{"compound": "HgZnS2", "space_group": "Cm", "system": "+1.5% biaxial strain in the (010) plane", "method": "SevenNet-l3i5 (machine-learned potential)", "strain energy [meV per atom]": 2.833, "mean in-plane stress (negative in compression) [GPa]": 1.295}
{"compound": "ordered Mg0.25Zn0.75O", "space_group": "Amm2, #38", "system": "[100] axis strained by +2%, remaining dimensions unchanged", "method": "rigid-ion Morse (force field)", "strain energy [meV per atom]": 3.326, "uniaxial stress (tension positive) [GPa]": 4.277}
{"compound": "ordered Ge0.5Si0.5O2", "space_group": "C2, #5", "system": "-1% (001) biaxial strain", "method": "rigid-ion Morse (force field)", "strain energy [meV per atom]": 1.234, "mean in-plane stress (negative in compression) [GPa]": -1.070}
{"compound": "SnZrGe2Si2N8", "space_group": "Pm, #6", "system": "+1.5% (010) biaxial strain", "method": "PET-OMAD-S (machine-learned potential)", "strain energy [meV per atom]": 5.785, "mean in-plane stress (negative in compression) [GPa]": 4.671}
{"compound": "InGa2N3", "space_group": "P3m1, #156", "system": "ε_biax = +3% in the (0001) plane, all other strains zero", "method": "DFT (PBEsol)", "strain energy [meV per atom]": 25.25, "mean in-plane stress (negative in compression) [GPa]": 10.05}
{"compound": "ordered InP0.375As0.25Sb0.375", "space_group": "Pm, #6", "system": "-3% (100) biaxial strain", "method": "DFT (PBEsol)", "strain energy [meV per atom]": 18.91, "mean in-plane stress (negative in compression) [GPa]": -3.539}
{"compound": "ordered Cd0.5Zn0.5S", "space_group": "R3m, #160", "system": "-1% (0001) biaxial strain", "method": "PET-OMAD-S (machine-learned potential)", "strain energy [meV per atom]": 1.515, "mean in-plane stress (negative in compression) [GPa]": -1.140}
{"compound": "ordered W0.5Mo0.5N", "space_group": "P3m1, #156", "system": "-1% (10-10) biaxial strain", "method": "PET-OMAD-S (machine-learned potential)", "strain energy [meV per atom]": 3.846, "mean in-plane stress (negative in compression) [GPa]": -6.373}
{"compound": "TiTaNbCo9", "space_group": "P4mm", "system": "+2% biaxial strain in the (001) plane", "method": "PET-OMat-S (machine-learned potential)", "strain energy [meV per atom]": 7.283, "mean in-plane stress (negative in compression) [GPa]": 4.694}
{"compound": "Li2AgHF2", "space_group": "P-3m1", "system": "-0.75% biaxial strain in the (0001) plane", "method": "DFT (PBEsol)", "strain energy [meV per atom]": 0.429, "mean in-plane stress (negative in compression) [GPa]": -0.937}
{"compound": "Al3PAs2", "space_group": "I-4m2, #119", "system": "under uniaxial strain of +2.25% in the [100] direction", "method": "DFT (PBEsol)", "strain energy [meV per atom]": 3.661, "uniaxial stress (tension positive) [GPa]": 2.364}
{"compound": "RbKPtI6", "space_group": "F-43m", "system": "+1.5% uniaxial strain along [111]", "method": "MACE-MPA-0 (machine-learned potential)", "strain energy [meV per atom]": 0.372, "uniaxial stress (tension positive) [GPa]": 0.193}
{"compound": "ordered Sn0.5Ge0.5O2", "space_group": "Cmmm, #65", "system": "under uniaxial strain of +1.5% in the [100] direction", "method": "PET-MAD-S 1.6 (machine-learned potential)", "strain energy [meV per atom]": 2.593, "uniaxial stress (tension positive) [GPa]": 5.203}
{"compound": "TaNbO5", "space_group": "P21/m, #11", "system": "+3.6% (001) biaxial strain", "method": "DFT (PBEsol)", "strain energy [meV per atom]": 50.03, "mean in-plane stress (negative in compression) [GPa]": 15.59}
{"compound": "NaIO2F2", "space_group": "Cmcm", "system": "-1.2% biaxial strain in the (010) plane", "method": "DFT (PBEsol)", "strain energy [meV per atom]": 1.897, "mean in-plane stress (negative in compression) [GPa]": -1.279}
{"compound": "B2AsSb", "space_group": "R3m, #160", "system": "under uniaxial strain of +2% in the [0001] direction", "method": "DFT (PBE)", "strain energy [meV per atom]": 5.174, "uniaxial stress (tension positive) [GPa]": 4.992}